Computed values

## FeNi5 (P4/mmm)
EAM (force field) results
elastic tensor component C44: 165.2 GPa
Poisson's ratio ν_H in the Hill approximation: 0.285
longitudinal sound velocity v_l (polycrystalline): 6.346 km s⁻¹
transverse acoustic velocity v_T in polycrystalline form: 3.478 km s⁻¹
Debye temperature from elastic constants: 524.1 K

## Au5In4Ni (P-1)
DFT-PBEsol results
electronic density of states near the Fermi level (within about 0.4 eV): 0.396 states/eV per atom

## CrRu5 (Cm), (010) slab, 4.0-Å-thick slab
DFT-PBEsol results
electronic density of states near the Fermi level (within about 0.2 eV): 1.231 states/eV per atom

## SrS2O6 (R3)
DFT-r2SCAN results
remark: doubtful: it includes the strain energy of another functional's geometry
ΔH_f: -1.90 eV per atom

## K2PbO3 (Cmc21), Sc substituting for Pb, 1 in 6
DFT-PBEsol results
total magnetic moment per cell: 1 μ_B
largest local magnetic moment (spin contribution): 0.321 μ_B

## Ag2GeMgSe4 (I-4), (100) slab, 5.9-Å-thick slab
DFT-r2SCAN results
CBM depth below vacuum: 3.72 eV

## La2OSe2 (Ibam), antimony on the selenium site, on 1 of 12 sublattice sites
r2SCANh results
calculated widest gap in the density of states around E_F: 1.044 eV
calculated gap between the highest occupied and lowest unoccupied levels: 1.044 eV
total magnetic moment per cell: 1 μ_B
largest local magnetic moment (spin contribution): 0.414 μ_B

## Ag5CuTi4 (Amm2)
DFT-r2SCAN results
remark: doubtful: the cell and its end members may not have kept one structure
enthalpy of mixing ΔH_mix from the I4/mmm end members Ti2Cu3 and Ti2Ag3: 35.62 meV atom⁻¹

## RuTa4 (I4/m), (110) slab, 15.3-Å-thick slab
DFT-HSE06 results
calculated band-gap energy: 0.00 eV

## 4Hb-TaS2 (P63/mmc), Ge substituting for Ta (site 1 of 2), 1 in 12
optB88-vdW results
electronic density of states near the Fermi level (within about 0.4 eV): 0.500 states/eV per atom

## GaInSe3 (C2/m), two-dimensional (2D) nanosheet, 2 monolayers
DFT-r2SCAN results
CBM depth below vacuum: 5.01 eV

## Mg6NO14W3 (Cm), middle dopant–dopant configuration
DFT-HSE06 results
calculated widest gap in the density of states around E_F: 3.127 eV
calculated gap between the highest occupied and lowest unoccupied levels: 3.127 eV

## CdNi4Yb (F-43m), iron on the nickel site, on 1 of 16 sublattice sites
OFR2 results
remark: doubtful; 4f moments left out
electronic density of states near the Fermi level (within about 0.4 eV): 1.004 states/eV per atom
total magnetic moment per cell: 5.643 μ_B

## Rh5Ti (Cmmm), zirconium on the titanium site, on 1 of 6 sublattice sites
r2SCAN+rVV10 results
energy of substitution: 0.02 eV

## Ti3Ga2O (P4132), Al substituting for Ga, 1 in 8
OFR2 results
remark: doubtful: it includes the strain energy of another functional's geometry
energy of substitution: 0.02 eV

## orthorhombic S3Sb2, tantalum on the antimony site (5-fold site), on 1 of 16 sublattice sites
r2SCAN+rVV10 results
remark: doubtful
energy of substitution: -0.22 eV